Calculations on Ag2RuF6 in P42/mnm, no. 136 with HSE06 yield a theoretical E_g (direct) of 2.28 eV. Calculations on Cs2ReI4Cl2 in C2/m with r2SCAN+rVV10 yield a m_e* (DOS) of 7.2 m_e, a N_c at room temperature of 4.9e+20 per cm³, an energy distance to the next-lowest conduction band with the same spin orientation of 0.03 eV, an effective mass of a hole (m*_h) of 0.96 m_e, a m_dh* of 1.6 m_e and an effective density of states in the valence band at room temperature of 5.1e+19 per cm³. With r2SCAN, we obtain for MgNi2Al9 in I41/amd, no. 141 an interband imaginary permittivity ε″ at 0.5 eV of 145, an interband imaginary permittivity ε″ at 0.75 eV of 117, an interband imaginary permittivity ε″ at 1 eV of 83, an interband imaginary permittivity ε″ at 1.25 eV of 62, an interband imaginary permittivity ε″ at 1.5 eV of 52 and an interband imaginary permittivity ε″ at 2 eV of 34. Calculations on IrPdP in P4/nmm, no. 129 with r2SCAN yield a V_zz(P) of -4.44 ×10²¹ V/m² and a η_Q(P) of 0.00. With r2SCAN, we obtain for ordered Sr0.25Ca0.75S in Cmmm, no. 65 a conduction-band effective mass of 0.45 m_e. With r2SCAN, we obtain for Mn2GaGe in I4mm an occupation n_3d per Mn atom of 5.7, an occupied Mn 3d band center relative to the Fermi level of -3.11 eV, an occupation n_4s per Ga atom of 1.2, an occupied Ga 4s band center relative to the Fermi level of -6.72 eV, an occupation n_4p per Ga atom of 2.3 and an occupied Ga 4p band center relative to the Fermi level of -3.64 eV. With HSE06, we obtain for Fr3IrF6 in C2/m, no. 12 a theoretical energy gap of 4.01 eV. With r2SCAN, we obtain for La2CuSiN in P21/m, no. 11 a ⟨q_Bader⟩(La) of 1.63 e, a ⟨q_Bader⟩(Cu) of -0.29 e, a ⟨q_Bader⟩(Si) of -1.27 e and a ⟨q_Bader⟩(N) of -1.69 e.